Ru(0001) (clean surface), reaction Ru(tmm)(CO)3 → Ru(tmm)(CO)2* + CO* (Ru(tmm)(CO)3 = tricarbonyl(trimethylenemethane)ruthenium) at a full inhibitor layer of hexanethiol (bound by HexSH → C6H13S* + ½ H2; 5.7 per nm²), less one molecule per cell,, A = 1.57 nm² per cell by r2SCAN+rVV10 (remark: not checked against measurements; the inhibitors move aside, over an unknown barrier; the top may be a constrained point on the way into the layer) -> transition-state energy (relative to the separated reactants) 0.46 eV, shift of the transition-state energy by the inhibitor (inhibited less uninhibited surface, each at its best site) 4.40 eV
amorphous SiCN:H with a hydrogen content of 39 at.% (simulation cell Si₃₆N₂₂C₂₈H₅₄), reaction Si-H + H2 → Si-H + H2 of one molecule with one Si-H bond, single typical site, bond length 1.49 Å, target Si coordination: 1 H, 1 N, 2 C, leaving H coordination: 1 Si by PBE0-D3(BJ) on r2SCAN+rVV10 geometries (remark: barely checked against measurements; the glass is a bond-switching model; other bonds change too; probably about 0.2 eV too low, to judge by coupled cluster on molecules) -> transition-state energy (relative to the free gas and the empty glass) 2.44 eV, activation barrier (from the molecule's lowest state beside the bond) 2.47 eV
bare (100) face of TiN, reaction MoOF4 → MoOF3* + F* at a full inhibitor layer of acetylacetone (enol) (bound by Hacac → C5H7O2* + ½ H2; 3.4 per nm²), A = 1.78 nm² per cell by r2SCAN+rVV10 (remark: not checked against measurements) -> transition-state energy (relative to the separated reactants) -0.40 eV, shift of the transition-state energy by the inhibitor (inhibited less uninhibited surface, each at its best site) 3.65 eV, reaction energy (from the separated reactants to the adsorbed products) -1.56 eV
methylated amorphous SiO2 (a model of SiOCH), with 2.8 Si-CH3 and 1.4 OH per nm², reaction [C4H9O3P]H* + MoCl5 → [C4H9O3P]MoCl4* + HCl at a full inhibitor layer of butylphosphonic acid (bound by BuPO3H2 + OH* → PC4H10O3* + H2O; 0.7 per nm²), 1.45 nm² cell by HSE06-D3(BJ)//r2SCAN+rVV10 (remark: not checked against measurements; one patch of a glass that a learned potential made; the slab may have a lower form) -> transition-state energy (relative to the separated reactants) -0.66 eV, activation barrier (from the adsorbed state) 0.86 eV
H-free amorphous silicon oxycarbide with 9 at.% C (Si₄₂C₁₀O₆₄ model), reaction Si-C + H2 → Si-H + H-C of one molecule with one Si-C bond, scissile bond 2.05 Å, one site picked for a low-lying TS, Si reaction center bound to 2 O and 2 C, departing C bound to 4 Si at 100°, 101° and 113° from the scissile bond by r2SCAN on r2SCAN+rVV10 geometries (remark: barely checked against measurements; the glass is a bond-switching model; other bonds change too; probably about 0.2 eV too low, to judge by coupled cluster on molecules) -> transition-state energy (relative to the free gas and the empty glass) 1.55 eV, activation barrier (from the molecule's lowest state beside the bond) 1.58 eV
a-Si₃N₄ slab terminated by NH₂ (4.3 nm⁻²) and NH (4.3 nm⁻²), reaction N-H* + MoCl5 → N-MoCl4* + HCl at a full inhibitor layer of HCOOH (bound by HCOOH + NH2* → CHO2* + NH3; 4.3 per nm²), less one molecule per cell,, A = 1.16 nm² per cell by optB88-vdW//r2SCAN+rVV10 (remark: not checked against measurements; its edge-sharing tetrahedra may be unusually reactive; one patch of a glass that a learned potential made; the slab has a lower form) -> transition-state energy (relative to the separated reactants) -0.05 eV, activation barrier (from the adsorbed state) 1.29 eV, shift of the transition-state energy by the inhibitor (inhibited less uninhibited surface, each at its best site) 0.97 eV, reaction energy (from the separated reactants to the adsorbed products) -1.35 eV, reaction energy (from the separated reactants to the separated products) -0.90 eV
amorphous As2Se3, reaction As-As + H2O → As-OH + H-As of one molecule with one As-As bond, at one 2.48 Å bond picked as typical, with the attacked As bonded to 2 Se and 1 As, and the leaving As to 2 Se and 1 As at angles of 87° and 88° to the bond by rev-vdW-DF2 on r2SCAN+rVV10 geometries (remark: barely checked against measurements; a learned potential made the glass; other bonds change too; probably about 0.2 eV too low, to judge by coupled cluster on molecules) -> transition-state energy (relative to the free gas and the empty glass) 1.70 eV, activation barrier (from the molecule's lowest state beside the bond) 2.13 eV
amorphous SiCN:H with a hydrogen content of 21 at.% (simulation cell Si₄₆N₃₂C₂₆H₂₈), reaction Si-N + H2O → Si-OH + H-N of one molecule with one Si-N bond, site-averaged over 3 representative bonds by rev-vdW-DF2 on r2SCAN+rVV10 geometries (remark: barely checked against measurements; the glass is a bond-switching model; this glass's gap and easiest reactions may be those of defects; probably about 0.2 eV too low, to judge by coupled cluster on molecules; many such bonds gave no path; at some sites the attacked bond doesn't fully break; at some sites a higher saddle may lie on the way) -> transition-state energy (relative to the free gas and the empty glass) 1.61 eV
amorphous HfO₂ with 6.7 OH/nm², reaction O-H* + MoCl5 → O-MoCl4* + HCl at a full inhibitor layer of ethanol (bound by EtOH + OH* → C2H5O* + H2O; 5.9 per nm²), A = 1.19 nm² per cell by optB88-vdW//r2SCAN+rVV10 (remark: not checked against measurements; from a constrained structure, not a true saddle; one patch of a glass that a learned potential made) -> transition-state energy (relative to the separated reactants) 0.21 eV, activation barrier (from the adsorbed state) 1.12 eV, shift of the transition-state energy by the inhibitor (inhibited less uninhibited surface, each at its best site) 2.10 eV
amorphous GeO2, reaction Ge-O + H2 → Ge-H + H-O of one molecule with one Ge-O bond, mean over 3 typical bonds by r2SCAN on r2SCAN+rVV10 geometries (remark: barely checked against measurements; a learned potential made the glass; probably about 0.2 eV too low, to judge by coupled cluster on molecules; reducing the cations instead may be far more favourable) -> transition-state energy (relative to the free gas and the empty glass) 2.11 eV, activation barrier (from the molecule's lowest state beside the bond) 2.10 eV
hydrogenated amorphous silicon nitride (SiN:H) with 20% H (modelled as Si44N62H26), reaction Si-H + H2O → Si-OH + H2 of one molecule with one Si-H bond, mean over 3 typical bonds by PBE0-D3(BJ) on r2SCAN+rVV10 geometries (remark: barely checked against measurements; the glass is a bond-switching model; probably about 0.2 eV too low, to judge by coupled cluster on molecules) -> transition-state energy (relative to the free gas and the empty glass) 1.58 eV, activation barrier (from the molecule's lowest state beside the bond) 2.28 eV
Cu(111) (clean surface), reaction Hf(NEtMe)4 → C12H31HfN4* + H* (by C-H scission; Hf(NEtMe)4 = tetrakis(ethylmethylamido)hafnium) at a full inhibitor layer of acetic acid (bound by AcOH → C2H3O2* + ½ H2; 6.7 per nm²), less one molecule per cell,, A = 1.48 nm² per cell by r2SCAN+rVV10 (remark: not checked against measurements; an unconfirmed saddle; the inhibitors move aside, over an unknown barrier) -> transition-state energy (relative to the separated reactants) 0.60 eV, activation barrier (from the adsorbed state) 1.39 eV, shift of the transition-state energy by the inhibitor (inhibited less uninhibited surface, each at its best site) 1.93 eV
Mo(110) (clean surface), reaction [C8H17S]* + Mo(CO)6 → [C8H17S]Mo(CO)5* + CO at a full inhibitor layer of 1-octanethiol (bound by OctSH → C8H17S* + ½ H2; 5.9 per nm²), A = 1.54 nm² per cell by optB88-vdW//r2SCAN+rVV10 (remark: not checked against measurements; a higher saddle may lie on the way; from a constrained structure, not a true saddle; the top may be a constrained point on the way into the layer) -> transition-state energy (relative to the separated reactants) 3.52 eV
W(110) (clean surface), reaction Mo(NtBu)2(NMe2)2 → Mo(NtBu)(NMe2)2* + NtBu* (Mo(NtBu)2(NMe2)2 = bis(tert-butylimido)bis(dimethylamido)molybdenum) at a full inhibitor layer of butylphosphonic acid (bound by BuPO3H2 → PC4H10O3* + ½ H2; 5.4 per nm²), A = 1.48 nm² per cell by r2SCAN+rVV10 (remark: not checked against measurements; a structure isn't fully relaxed; a surface atom is drawn up, over an unknown barrier; its electronic state is in doubt; the inhibitors move aside, over an unknown barrier; the top may be a constrained point on the way into the layer) -> transition-state energy (relative to the separated reactants) 10.65 eV, shift of the transition-state energy by the inhibitor (inhibited less uninhibited surface, each at its best site) 15.82 eV
OSG network (SiCOH) of composition Si₃₀C₁₀O₅₅H₃₀ with a third as many CH3 groups as silicon atoms, reaction Si-O + HF → Si-F + H-O of one molecule with one Si-O bond, r(Si–O) = 1.63 Å, θ(Si–O–Si) = 151°, one bond selected for low E_product, attacked Si CN = 3 (O) + 1 (C), leaving O CN = 2 (Si) by r2SCAN+rVV10 (remark: barely checked against measurements; the glass is a bond-switching model; probably about 0.2 eV too low, to judge by coupled cluster on molecules) -> transition-state energy (relative to the free gas and the empty glass) 0.68 eV, activation barrier (from the molecule's lowest state beside the bond) 0.82 eV
amorphous Si2N2O, reaction Si-N + H2 → Si-H + H-N of one molecule with one Si-N bond, lowest found in a search over such bonds by r2SCAN+rVV10 (remark: barely checked against measurements; a learned potential made the glass; probably about 0.2 eV too low, to judge by coupled cluster on molecules) -> transition-state energy (relative to the free gas and the empty glass) 1.08 eV